r2SCAN+rVV10 run on cubic PbTe(100) grown on cubic ScPdSb(100) finished: work of separation W_sep = 1.37 J/m^2, shortest interatomic distance across the interface = 2.84 Å, interfacial dipole energy = -0.289 eV
r2SCAN+rVV10 run on rhombohedral Bi2Se3(0001) grown on orthorhombic NaAlF4(010) finished: work of separation W_sep = 0.227 J/m^2, shortest interatomic distance across the interface = 3.07 Å, interfacial dipole energy = 0.282 eV
r2SCAN+rVV10 run on cubic ZrIr3(100) grown on cubic TiIr3(100), coincidence cell 2 finished: work of separation W_sep = 7.46 J/m^2, shortest interatomic distance across the interface = 2.69 Å, work function of the film minus that of the substrate = 0.0409 eV
r2SCAN+rVV10 run on cubic Pt(110) grown on trigonal Si3N4(10-10) (remark: this method failed a lab check: work of separation) finished: work of separation W_sep = 2.84 J/m^2
r2SCAN+rVV10 run on tetragonal V3B2(100) grown on cubic AlSb(110) (remark: this method failed a lab check: work of separation) finished: work of separation W_sep = 2.94 J/m^2
r2SCAN+rVV10 run on cubic NaCl(100) grown on cubic AlP(100) finished: work of separation W_sep = 0.541 J/m^2, shortest interatomic distance across the interface = 2.77 Å, interfacial dipole energy = -2.42 eV
r2SCAN+rVV10 run on Cmcm Sr3Sn2O7(100) on P-4m2 Si3Ge(210) [diamond structure (310)] finished: work of separation W_sep = 1.04 J/m^2, shortest interatomic distance across the interface = 1.66 Å, interfacial dipole energy = -3.35 eV
r2SCAN+rVV10 run on cubic Co(100) grown on cubic Cu(100), coincidence cell 2 finished: work of separation W_sep = 4.38 J/m^2, shortest interatomic distance across the interface = 2.53 Å, work function of the film minus that of the substrate = -0.143 eV